* ScAl4P5 (space group I-4): r2SCAN+SOC mh* (harmonic average over directions) 0.738 m_0
* NaLuBi₂O₆ (space group R3): r2SCAN+D3(BJ)-ATM mh* (harmonic average over directions) 1.631 m_0
* Ca₄SbTe₂Cl (space group I4/mmm): DFT-r2SCAN mh* (harmonic average over directions) 0.605 m_0
* AuCoS₂ (space group R3̄m): DFT-r2SCAN mh* (harmonic average over directions) 0.790 m_0, ω_max(Γ) of the simulation cell 438.6 cm-1
* Ga₂Al₂B₃As₇ (space group I4̄m2): DFT-r2SCAN mh* (harmonic average over directions) 0.207 m_0
* RbSc2F7 (space group Cmmm): DFT-PBEsol (remark: doubtful) mh* (harmonic average over directions) 4.432 m_0
* KBiSSe (space group R3m): DFT-r2SCAN (remark: doubtful) mh* (harmonic average over directions) 1.681 m_0
* ZnAlSbTe (space group R3m): WC mh* (harmonic average over directions) 0.177 m_0
* ordered K₂Sn₀.₅Ge₀.₅SeTe (space group Pm): r2SCAN+rVV10 mh* (harmonic average over directions) 0.409 m_0, excess enthalpy over a mechanical mixture of P21/m K₂SnSeTe and P21/m K₂GeSeTe -1.566 meV per atom
* Sr₂HfSe₄ (space group Pbam): r2SCAN+D3(BJ) mh* (harmonic average over directions) 0.501 m_0
* LaBrI2 (space group Cmcm): TASK mh* (harmonic average over directions) 0.798 m_0
* Cs2SrMg2S4 (space group C2/m): DFT-PBEsol (remark: doubtful) mh* (harmonic average over directions) 1.512 m_0
* ordered Ga₂Si₀.₅Ge₀.₅Te (space group I4̄): GLLB-SC mh* (harmonic average over directions) 0.136 m_0
* Rb3K2AgO2Te (space group P-4m2): AM05 (remark: doubtful) mh* (harmonic average over directions) 2.014 m_0
* CaLa₂TiO₆ (space group C2/m): DFT-PBEsol mh* (harmonic average over directions) 1.929 m_0, Hill-averaged shear modulus GH 51.83 GPa, VRH Young's modulus 138.6 GPa, Poisson's ratio (Voigt–Reuss–Hill average) 0.337, isotropic aggregate VP 6.046 km/s
* Ga₂AlAsSe₂S (space group Cm): LDA+SOC mh* (harmonic average over directions) 0.586 m_0
* ordered ZnGe₀.₅Si₀.₅N₂ (space group Pm): DFT-PBEsol (remark: doubtful) mh* (harmonic average over directions) 1.143 m_0
* RbBrF₂ (space group P6₃/mmc): AM05 mh* (harmonic average over directions) 3.147 m_0, C11 23.59 GPa, C12 12.14 GPa, C13 15.10 GPa, C33 28.88 GPa
* NaCa2PO (space group P4/mmm): r2SCAN+D3(BJ) mh* (harmonic average over directions) 0.274 m_0
* Al₂S₂Te (space group C2/m): r2SCAN+D3(BJ) mh* (harmonic average over directions) 0.367 m_0, ω_max(Γ) of the simulation cell 480.9 cm-1
* YLuF₂Cl₄ (space group C2): DFT (LDA) (remark: doubtful) mh* (harmonic average over directions) 1.419 m_0
* BaCdOTe (space group P6₃mc): DFT-r2SCAN (remark: doubtful: two programs disagree under PBEsol) mh* (harmonic average over directions) 0.384 m_0
* Bi₂In₂S₃O₃ (space group P1): DFT-PBEsol mh* (harmonic average over directions) 1.077 m_0, Hill-averaged shear modulus GH 20.91 GPa, VRH Young's modulus 56.65 GPa, ω_max(Γ) of the simulation cell 509.3 cm-1, excess enthalpy over a mechanical mixture of R3̄ BiInO₃ and R3̄ BiInS₃ 85.85 meV per atom, Poisson's ratio (Voigt–Reuss–Hill average) 0.354
* ordered PtSn₀.₂₅Si₀.₇₅S (space group P1): DFT-PBEsol mh* (harmonic average over directions) 0.410 m_0, Hill-averaged shear modulus GH 79.64 GPa, VRH Young's modulus 203.8 GPa, ω_max(Γ) of the simulation cell 409.9 cm-1, excess enthalpy over a mechanical mixture of Pca21 PtSiS and Pca21 PtSnS 36.56 meV per atom, Poisson's ratio (Voigt–Reuss–Hill average) 0.279
* CuNbO₃ (space group R3̄): DFT-PBEsol (remark: doubtful) mh* (harmonic average over directions) 3.885 m_0
* CdPb₃Se₂STe (space group Cm): vdW-DF3-opt1 mh* (harmonic average over directions) 0.377 m_0
* RbCdIrBr₆ (space group P312): HISS (remark: doubtful) mh* (harmonic average over directions) 2.575 m_0
* LiScRhP (space group F4̄3m): DFT-r2SCAN mh* (harmonic average over directions) 0.306 m_0
* MgMoN₂ (space group P6₃mc): DFT-r2SCAN mh* (harmonic average over directions) 0.700 m_0
* ordered Mg₀.₇₅Hg₀.₂₅S₀.₅Se₀.₅ (space group Pmm2): DFT-PBEsol (remark: doubtful) mh* (harmonic average over directions) 0.749 m_0
* BeCdSe₂ (space group Pmn2₁): r2SCAN+D3(BJ)-ATM (remark: doubtful) mh* (harmonic average over directions) 0.751 m_0
* Li₄IrO₄ (space group C2/m): DFT-PBEsol (remark: not the ground state; doubtful: the gap is so narrow that the bands may be inverted) mh* (harmonic average over directions) 2.560 m_0